Calculated properties

Task: estimate the HSE06 ΔSCF on r2SCAN+rVV10 geometries result for a C atom (bonded to 2 F and C, and to O of the surface) of intact adsorbed hexafluorobutadiene on bare (1̄11) surface of monoclinic ZrO₂ (adsorption density 0.75 nm⁻²) (remark: its lab check passed, but had no case like this; at best metastable, as a reacted form is lower).
Answer: C 1s binding energy (referenced to the vacuum level of the adsorbate-free surface, calibrated to one measured line) 296.18 eV

Task: estimate the r2SCAN+rVV10 result for clean AlN(101̄0) with adsorbed Si₂Cl₆ (coverage 1.08 per nm², reacted: split into Si2Cl4 (on Al and N) and 2 × Cl (on Al), 2 Si-Cl bonds opened) (remark: not checked against measurements; other products may be lower).
Answer: reactive adsorption energy from the gas (negative if exothermic) -6.41 eV

Q: What does r2SCAN+rVV10 on rev-vdW-DF2 geometries give for an ordered monolayer of the carboxylic acid C7H5F9O2 (R-COOH → RCOO* + ½ H2, R = 1H,1H,2H,2H-perfluorohexyl) on bare W(110) (2.36 molecules per nm², 1 per cell) (remark: not checked against measurements)?
A: The WF of the uncoated surface is 5.01 eV.

Q: What does DFT-r2SCAN give for the Cl-O pair (Cl(C)–Oᵢ) in 4H-silicon carbide (4H polytype, charge 0, Cs symmetry, atom: the defect's O, with 3 Si as neighbours)?
A: The highest local vibrational mode (LVM) frequency with only this atom allowed to move is 882 1/cm, the Einstein wavenumber along the intermediate principal axis (all other atoms fixed) is 542 1/cm and the Einstein wavenumber along the softest principal axis (all other atoms fixed) is 389 1/cm.

Q: What does r2SCAN ΔSCF on r2SCAN+rVV10 geometries give for a surface F atom (bonded to Hf; 1.7 Å below the adsorbate-free surface's top heavy atom) beside intact adsorbed PH3 on amorphous HfO₂ bearing 6.7 fluorine atoms per square nanometer (adsorption density 0.84 nm⁻²) (remark: its lab check passed, but had no case like this; one small patch, and a learned potential made the glass; the surface is metastable, as it has a lower form; a bond of the surface opens)?
A: The F 1s binding energy (referenced to the vacuum level of the adsorbate-free surface, calibrated to one measured line) is 690.37 eV.

Q: What does DFT-PBEsol give for the band of the symmetric Si-O stretch of O bonded to two Si (mixed with the Si-C stretch of CH2 bonded to C and Si; skeletal bend at Si bonded to C and three O; one mode per cell) at the reacting site after the step O-H* + Si(nPr)(OMe)3 → O-Si(nPr)(OMe)2* + MeOH on (101)-oriented alpha-cristobalite SiO₂ with 4.9 Q3 Si-OH surface sites per nm² (cell area 1.6 nm²) (remark: such values missed their lab check in r2SCAN+rVV10; the product may have lower forms; less sure, as it couples to atoms that were held)?
A: The ν̃_harm is 737 1/cm.

Task: estimate the r2SCAN ΔSCF on r2SCAN+rVV10 geometries result for a surface Co atom (bonded to 9 Co, and to 2 C of the adsorbate; 0.1 Å above the adsorbate-free surface's top heavy atom) beside intact adsorbed C2H4 on bare Co(0001) (coverage 1.19 per nm²) (remark: about the mean of a spin-split line).
Answer: Co 2p3/2 binding energy shift relative to the substrate peak 0.07 eV, initial-state term of ΔE_B(Co 2p3/2) relative to the substrate line -0.08 eV and final-state (screening) contribution to the Co 2p3/2 binding energy shift from the substrate line 0.15 eV

Task: estimate the r2SCAN on r2SCAN+rVV10 geometries result for a surface In atom (bonded to 5 O, and to O of the adsorbate; 1.4 Å below the adsorbate-free surface's top heavy atom; one of 2 alike) beside reacted hexafluoroacetylacetone (enol) (split into C5HF6O2 (on In) and H (on O)) on hydroxylated bixbyite In₂O₃(111) substrate with 3.4 × 10¹⁴ bridging OH groups/cm² (adsorption density 0.56 nm⁻²) (remark: other products may be lower).
Answer: ground-state Bader charge of In 1.95 e, final-state Bader charge of In, including the core-hole charge 2.38 e and range of initial-state In 3d5/2 core-level shifts among like atoms (max − min) 0.07 eV